ωB97M-V/SMD//B3LYP-D4 with 12 explicit outer waters run on displacement of H2O from [In(H2O)6]³⁺ by C2H3N3 to form [In(C2H3N3)(H2O)5]³⁺ in aqueous solution, ligand, in any protonation state: 1,2,3-triazole (remark: this method missed its lab check; the method's mean absolute error on like measurements is 1.8 log units) finished: log10 K_assoc at T = 25 °C = 2.9, standard reaction free energy ΔG° at 25 °C = -16.8 kJ mol⁻¹
LAK on r2SCAN geometries run on a-In–Ga–Zn–O with cation ratio In:Ga:Zn = 1:3:2, O atom (bonded to 2 In and 1 Ga at 1.84 to 2.19 Å), defect-free, quenched sample 1 (remark: such values missed their lab check; a learned potential made the glass) finished: ¹⁷O quadrupolar coupling constant C_Q = 3.49 MHz